We ran MS0 on substitutional platinum on the iridium site (Pt_Ir) in SrIr2O6 (strontium iridium oxide) (P-31m, No. 162) (1/6 substitution) and found that its D(E) averaged from about 0.4 eV below to about 0.4 eV above EF is 0.532 states/eV per atom, its spin polarization near the Fermi level is -9.69 %, its total spin moment ms of the cell is 3.304 μB and its highest spin moment of any atom is 0.715 μB.